r2SCAN meta-GGA run on elpasolite Rb2NaInF6 finished: formation energy = -3.02 eV/atom
r²SCAN+rVV10 run on orthorhombic RaBr2 in Pnma finished: density = 5.95 g/cm³, cohesive energy = 4.06 eV/atom [measured: density 5.79 g/cm³]
r2SCAN meta-GGA run on tetragonal Cs2LiAuI6 in I4/mmm finished: magnetic moment = 0.00 μB/atom
evGW0 from r²SCAN run on orthorhombic Li2Si2O5 in Ccc2 finished: least direct gap by evGW0 = 9.48 eV
r2SCAN meta-GGA run on tetragonal Ti4Mo2IrCu in P4/mmm finished: bulk modulus = 190 GPa
r2SCAN meta-GGA run on orthorhombic GdCr2B6 in Immm finished: shear modulus = 191 GPa, Young's modulus = 452 GPa
r²SCAN+rVV10 run on triclinic NaCu2VSe4 in P1 finished: density = 4.64 g/cm³, energy above competing phases = 24 meV/atom, cohesive energy = 3.84 eV/atom
r2SCAN meta-GGA run on monoclinic Cu2Cr2O7Cl2 in C2/m finished: largest atomic moment = 0.57 μB, magnetisation = 0.00 T, lead of parallel spins over the best other order = -17 meV per magnetic atom
r²SCAN+rVV10 run on hexagonal CsTaS3 in P63/mmc finished: magnetic moment = 0.00 μB/atom
DFT (PBE) run on CsPbLuF6 in Pc finished: formation energy = -3.19 eV/atom
G0W0 with the Bethe-Salpeter equation (from r²SCAN) run on cubic CsLiCrO4 in F-43m finished: energy of the lowest direct exciton by G0W0 and the Bethe-Salpeter equation = 2.66 eV, binding energy of the lowest singlet exciton on G0W0's levels = 3.35 eV
HSE06 hybrid DFT run on cubic Rb2LiYF6 in Fm-3m finished: calculated band gap = 9.22 eV
r²SCAN+rVV10 run on Cs2Nb3Tc3Se6 in P-6 finished: shear modulus = 19 GPa, Young's modulus = 48 GPa
DFT (PBE) run on monoclinic LiVMoO6 in Cm finished: density = 3.75 g/cm³, energy above competing phases = 40 meV/atom, cohesive energy = 5.71 eV/atom
r²SCAN+rVV10 run on hexagonal Rb2AuBi in P63/mmc finished: bulk modulus = 19 GPa
DFT (PBE) run on tetragonal Mn3GeN finished: magnetic moment = 0.32 μB/atom [measured: saturation moment per atom 0.158 μB (T4 tetragonal, approximate, extrapolated to 0 K and infinite field)]